Computed values

Q: What does DFT (r2SCAN) give for Al3GaIn2N6 (P3m1, no. 156)?
A: The a-axis lattice constant is 3.255 angstrom, the lattice constant c is 15.99 angstrom, the volumetric mass density is 5.256 g/cm^3 and the average nearest-neighbor distance is 1.933 angstrom.

Q: What does DD-RSH-CAM give for As2LuNaO7 (C2, no. 5)?
A: The theoretical lowest direct band-gap energy E_dir is 8.240 eV.